Computed values

With r2SCAN, we obtain for Co diffusion by exchange with a vacancy in hexagonal niobium nitride (P-6m2) (replacing niobium, with a niobium-site vacancy as its partner) a net atomic charge of Co from Bader analysis, lowest-energy state of 0.77 e, a local magnetic moment on Co in the most stable configuration of 1.40 μB, a ground-state relaxation volume of -5.4 Å^3 and a d_min(Co-N) in the lowest-energy configuration of 1.87 Å.
Calculations on a Si interstitial in indium phosphide with HSE06 (remark: the guest may have taken a host atom's site) yield a r_min(Si–P), charge state q = +4 of 2.28 Å and a r_min(Si–P), charge state q = 0 of 2.27 Å.
Calculations on the P21/c monoclinic phase of Hf0.5Zr0.5O2 with Gd dopants at 6.25% of cation sites and charge-neutralizing O vacancies at 1.56% of sites (ε_xx = ε_yy = -1% referred to the polar phase's (001) plane, this phase's own lowest-energy orientation, one SQS realization, Hf15Zr15Gd2O63) with LDA (remark: not checked against measurements) yield a shortest pseudocubic lattice parameter of 4.965 Å, a middle pseudocubic lattice parameter of 5.161 Å and a longest edge of the pseudocubic cell of 5.301 Å.
Calculations on the reaction [C6H5N]H* + SiH3(NiPr2) → [C6H5N]SiH3* + HNiPr2 (SiH3(NiPr2) = (diisopropylamino)silane) at a full inhibitor layer of aniline (bound by aniline → C6H6N* + ½ H2; 2.6 per nm²) on bare Mo(110) (1.54 nm² cell) with r²SCAN+rVV10 (remark: an unconfirmed saddle) yield a transition-state H-N distance of the reacting pairs, shorter of the two of 1.03 Å, a longer of the two reacting H-N distances at the TS of 2.49 Å, a transition-state Si-N distance of the reacting pairs, shorter of the two of 1.91 Å and a longer of the two reacting Si-N distances at the TS of 2.47 Å.
With ωB97M-V/C-PCM//B3LYP-D4, we obtain for the aqueous cleavage of the In-O bond of In(OH)2(H2O)-OZn(OH)(H2O)2 (a cluster model of an oxide of In, Ga, Zn or Sn, such as IGZO or ITO) by F⁻ (3 further explicit waters, etchant at 1 mol/L, a path on which the metal first binds the new group) (remark: this method missed its lab check; the metal has fewer neighbors than in many solids, so may react far more easily than its film; the metal may hold too few waters; ωB97M-V's barriers on metals are below measured ones; forms with a further bridge, which can be much lower, were left out) an overall free-energy barrier ΔG‡ (25 °C, largest climb from the reactants or any earlier minimum) of 37.5 kJ/mol and a log₁₀(k_TST/s⁻¹) per bond (25 °C, [etchant] = 1 M) of 6.2.
With r²SCAN+rVV10, we obtain for the etch step (*Ge)2(*SiH)GeH + H2O2(g) → (*Ge)(*SiH)GeH(OH) + *Ge(OH) (H2O2 breaking the Ge-Ge back bond) on Si0.5Ge0.5(100)-(2×1), with one H on each dimer atom (1.22 nm² cell) (remark: a structure isn't fully relaxed; one random arrangement of the alloy; other bonds change too; the etchant has already bound at the start; the saddle may be that of another motion) a zero-point correction to the activation barrier (from an intermediate) of -0.08 eV and a difference in zero-point vibrational energy between the transition state and the separated reactants of -0.03 eV.
Calculations on the gas-phase dissociative ionization e⁻ + Ge(SMe)4 → Ge(SMe)3 + SMe⁺ + 2 e⁻ with ωB97M-V//ωB97X-D3(BJ) (remark: not checked against measurements) yield an E_th (thermochemical, 0 K) of 12.30 eV.
Calculations on the aqueous conversion of [Fe(C3H4N2)(OH)(H2O)4]⁺ (octahedral, quintet, ligand bound by 1 ring N, protonated at ring N) to [Fe(C3H4N2)(OH)(H2O)3]⁺ (trigonal bipyramidal, quintet, ligand bound by 1 ring N, protonated at ring N) (balanced by liquid water; ligand, in any protonation state: imidazole) with r²SCAN-D4/SMD//B3LYP-D4 with no outer waters (remark: not checked against measurements) yield a standard free energy change ΔG° at 25 °C of -6.9 kJ/mol.
With transition-state theory on r²SCAN+rVV10 (no better than guessing on published processes), we obtain for the initial uptake of RuO4 after the inhibitor 1,3-dimethylimidazol-2-ylidene (100 Pa; a full layer wherever it stays) on clean Ru(0001) compared with amorphous SiO2 with an OH density of 4.1 nm⁻² (under 10 Pa of precursor) (remark: this method missed its lab check on sticking probabilities; first steps on ideal surfaces, not a film's selectivity; one patch of a glass that a learned potential made; the slab has a lower form; this approach missed its lab check on selectivity; uptake on Ru(0001) may be too high; uptake on SiO2 may be too high) a log10 of the ratio of the uptake rate on Ru(0001) to that on SiO2 at 150 °C of 9.4 and a log10 of the ratio of the uptake rate on Ru(0001) to that on SiO2 at 250 °C of 8.4.
Calculations on an In atom (with a share of the trapped electrons; neighbours O at 2.08, 2.20 and 2.32 Å; nearest metal In at 3.14 Å; 1.65 Å from the defect) at an O vacancy (charge 0; the missing O was bonded to 2 In and 1 Ga; nearest metals In at 1.7 Å, In at 1.8 Å, Ga at 2.4 Å, In at 3.0 Å and Ga at 3.4 Å) in non-crystalline In–Ga–Zn oxide with [In]:[Ga]:[Zn] = 3:2:1 with LAK ΔSCF on r²SCAN geometries (remark: not checked against measurements; a learned potential made the glass) yield an indium 3d core-level binding energy minus its mean value in the film without defects of -0.60 eV.
With r2SCAN, we obtain for a carbon divacancy (V_C–V_C) in 4H-silicon carbide (P6_3mc) (hk configuration on C sites, total magnetic moment 1 μ_B for q = +3 and 0 μ_B for q = +2) (remark: the pair isn't bound at some charges) a generalised configuration coordinate offset ΔQ between the +3 and +2 charge states of 4.14 amu^½ Å and a max. atomic displacement, +3/+2 of 0.65 Å.
With optB88-vdW//rev-vdW-DF2, we obtain for the reaction chain-C6* → CCCC* + C2* on Si-terminated tetragonal MoSi2(112) (chain-C6: a chain of bare carbon atoms) (remark: not checked against measurements) a ΔE of reaction with adsorbates at infinite separation of 1.23 eV.
Calculations on an O atom (bonded to 1 Ga and 2 Zn; 3.39 Å from the defect) at interstitial H (charge -1; as H on metal; nearest metals Ga at 1.6 Å, Zn at 2.0 Å, Zn at 2.8 Å, Zn at 2.9 Å and Zn at 3.1 Å) in amorphous Ga-Zn oxide (Ga:Zn = 1:5) with LAK on r²SCAN geometries (remark: such values missed their lab check; a learned potential made the glass; usually not the lowest form at this charge; includes a lasting rearrangement of the glass) yield a C_Q(¹⁷O) of 4.51 MHz.
With LC-ωPBE-D3(BJ)/SMD//B3LYP-D4, we obtain for the aqueous cleavage of the Ge-O bond of Ge(OH)3-OSiH3 (a cluster model of SiGe's oxide) by HO2⁻ (keeping its O-O bond) (3 additional explicit water molecules, 1 M etchant, associative mechanism) (remark: this method missed its lab check; the change with temperature is unreliable) a log₁₀(k_TST/s⁻¹) per bond (80 °C, [etchant] = 1 M) of 6.1.
With LC-ωPBE-D3(BJ)/SMD//B3LYP-D4 with no outer waters, we obtain for the aqueous equilibrium [TeOF5]⁻ + HF ⇌ [TeF6(OH)]⁻ (remark: not checked against measurements, and ωB97M-V/SMD's mean absolute error on binding constants is 8.1 log units) a logarithm of the equilibrium constant (log_10 K) at 25 °C of -11.2.
Calculations on the HCOOH adsorbate on an a-Si2N2O slab (areal densities in nm⁻²: NH2 = 1.7, OH = 3.4, NH = 3.4) (molecularly adsorbed at 0.85 per nm²) with r²SCAN+rVV10 (remark: one small patch, and a learned potential made the glass; the surface is metastable, as it has a lower form) yield a shortest H-bond distance r(H···N), adsorbate O-H donor of 1.59 Å, a largest Δr(O–H) upon adsorption of 0.077 Å, a largest Δr(C–O) upon adsorption of -0.036 Å and a largest Δr(C–H) upon adsorption of 0.002 Å.
Calculations on gaseous W(CH3N(CH3)NH)Cl5 with ωB97X-D3(BJ) yield a magnitude of the dipole moment of 8.76 D.
Calculations on tetragonal niobium selenide (Nb5Se4) (I4/m) (r2SCAN-optimized geometry) with LAK + Boltzmann transport with a constant mean free path (remark: not checked against measurements) yield a three-axis average of the transverse orbital MR at a field-mean free path product of 100 T nm of 3.2 %, a three-axis average of the transverse orbital MR at a field-mean free path product of 1000 T nm of 71 %, a relative resistivity change from orbital motion in a longitudinal magnetic field, averaged over three axes at Bℓ = 100 T nm of 1.8 % and a relative resistivity change from orbital motion in a longitudinal magnetic field, averaged over three axes at Bℓ = 1000 T nm of 30 %.
Calculations on gaseous BF(OH)2 (name: fluorodihydroxyborane) with binary-encounter-Bethe (BEB) theory on Hartree-Fock orbitals with an ωB97M-V threshold (remark: not checked against measurements) yield an electron-impact TICS at 200 eV of 5.08 Å², an electron-impact TICS at 500 eV of 3.29 Å² and an electron-impact TICS at 1000 eV of 2.07 Å².
With PBEsol, we obtain for non-polar orthorhombic (Pbcn) HfO2 with Ti on 3.12% of the cation sites (stress-free, one quasi-random Hf31TiO64 cell) (remark: not checked against measurements) a ΔE vs. Pca2_1 of 53.3 meV per formula unit.
With HSE06 ΔSCF on r²SCAN+rVV10 geometries, we obtain for a surface Hf atom (bonded to 6 O, and to N of the adsorbate; 1.2 Å below the adsorbate-free surface's top heavy atom) beside reacted SiH2(NHtBu)2 (split into C4H12NSi (on Hf and O) and C4H10N (on Hf)) on clean m-HfO2(-111) (adsorbed at a surface density of 0.76 × 10¹⁴ per cm²) (remark: its lab check passed, but had no case like this; other products may be lower; less sure for a transition metal in a compound) a XPS chemical shift of Hf 4f7/2 from the substrate component of -0.45 eV.
Calculations on CH3CH(CH3)NCHCH3 adsorbed on the Al/Ni-terminated NiAl(110) surface with detailed balance with unit sticking on r²SCAN+rVV10//rev-vdW-DF2 (remark: the same calculation in rev-vdW-DF2 missed its lab check on binding energies) yield a log10 k_des (s⁻¹) at 200 °C of 6.4, a log10 k_des (s⁻¹) at 300 °C of 8.3 and a log10 k_des (s⁻¹) at 400 °C of 9.5.
Calculations on amorphous oxide of indium, gallium and zinc, metal atomic ratio 1:1:2 with r2SCAN (remark: a learned potential made the glass) yield a mean CN(O) of 3.57.
With ωB97M-V/SMD//B3LYP-D4, we obtain for the aqueous cleavage of the Si-H bond of Si(SiH3)(PH2)(OH)-H (a cluster model of silicon with phosphorus) by OH⁻ (3 additional explicit water molecules, 1 M etchant, associative mechanism) (remark: this method missed its lab check) a ΔE_elec of the product complex vs. separated reactants of -131.8 kJ/mol.